Task: estimate the WC result for a neutral Ta vacancy defect (VTa) in M'-YTaO4 (periodic cell with 24 atoms).
Answer: highest spin magnetic moment among all atomic sites 0.830 μ_B

Experimentally, KNiF3 (Pm-3m) has an ordered moment of 2.2 μB (perovskite, for Ni).
Q: What does optB86b-vdW+U give for perovskite KNiF3 [Pm-3m]?
A: The highest spin magnetic moment among all atomic sites is 1.868 μ_B.